CdI2-type ZrTe₂
functional: r²SCAN+D4, with independent particles
film k at 248 nm: 2.22
n (film, λ = 248 nm): 2.09

ScGaO₃ (C2/m, #12), temperature: 300
functional: Boltzmann equation in r²SCAN
average lattice thermal conductivity at 300 K (r2SCAN): 22.47 W/m-K
smallest eigenvalue of the κ_L tensor at 300 K (r2SCAN-BTE): 16.17 W/m-K
highest-to-lowest directional ratio of lattice thermal conductivity κ_l at 300 K obtained by solving the BTE with r2SCAN force constants: 2.03
mean relative phonon linewidth at 300 K (r2SCAN): 1.0 %
coherence fraction κ_C/(κ_P + κ_C) at 300 K from r2SCAN BTE calculations: 1.31 %

Rb₂CdGeTe₄ (I4̄2m, #121)
functional: r²SCAN+rVV10
theoretical VBM–CBM gap: 0.85 eV

FeB-type YPt
functional: r²SCAN+rVV10
plasma energy along the a direction: 4.06 eV
ω_p,b: 4.27 eV
plasma frequency along the c axis: 3.16 eV
ω_p (maximum over directions): 4.27 eV

NaIrP(001) (P4/nmm, #129)
functional: DFT-r2SCAN
surface formation energy: 0.28 J/m2

CaCu2Ga2 (P4/nmm)
functional: DFT-r2SCAN
mean interband contribution to Im ε between 800 and 2500 nm: 35.7
volume-normalized absorption cross-section of a small spherical particle in water, averaged over λ = 700–1350 nm: 3.7 μm² per μm³
volume-normalized absorption cross-section of a small spherical particle in water, averaged over λ = 400–700 nm: 28.4 μm² per μm³

ScCo₂B₂ (I4/mmm, #139)
functional: DFT-r2SCAN
total magnetic moment per atom: 0.00 μB/atom

ScTiNi₂Sn₂(011̄2) (R3m, #160), no spin
functional: DFT-r2SCAN
surface formation energy: 1.63 J/m2

C40 NbSi₂ (P6₂22, #180)
functional: DFT-r2SCAN
percentage of the positive CTE contribution offset by negative-Grüneisen modes at 300 K (r2SCAN): 0.00 %
r2SCAN full-QHA average linear CTE at 300 K: 7.4 10⁻⁶/K
thermal expansion mismatch (r2SCAN mean α_L at 300 K vs. 21 × 10⁻⁶/K): 13.8 10⁻⁶/K
experiment: linear thermal expansion coefficient 8.4 10⁻⁶/K (298 K)

RuSb (Pnma)
functional: the RPA on the rivals' mixture (on r²SCAN's orbitals)
RPA energy relative to competing phases: 68 meV atom⁻¹

Fe₅Ga₃ (Cmmm, #65)
functional: DFT-r2SCAN
mean interband contribution to Im ε between 800 and 2500 nm: 34.8
volume-normalized absorption cross-section of a small spherical particle in water, averaged over λ = 700–1350 nm: 5.3 μm² per μm³
volume-normalized absorption cross-section of a small spherical particle in water, averaged over λ = 400–700 nm: 19.1 μm² per μm³

Ba₇As₃ (P6₃mc, #186)
functional: DFT-r2SCAN
ΔH_f: -1.00 eV atom⁻¹